{"formula": "monoclinic hafnium oxide", "case": "P(O) center, 3-coordinate O site, mean O–Hf bond length 2.08 Å, spin-only moments 0 μB (charge +1) and 1 μB (charge 0)", "xc": "DFT (r2SCAN)", "remark": "it has rearranged away from the named sites; one charge is never the lowest (negative U)", "mass-weighted structural difference ΔQ = (Σ mi ΔR_i²)^½ between charge states +1 and 0 [amu^½ Å]": 5.33, "maximum ionic displacement between the +1 and 0 charge states [angstrom]": 0.58}
{"formula": "4H-silicon carbide", "case": "Ta(i) center, net magnetization 0 μB (q = +1), 1 μB (q = 0)", "xc": "hybrid DFT (HSE06)", "mass-weighted structural difference ΔQ = (Σ mi ΔR_i²)^½ between charge states +1 and 0 [amu^½ Å]": 3.41, "maximum ionic displacement between the +1 and 0 charge states [angstrom]": 0.41}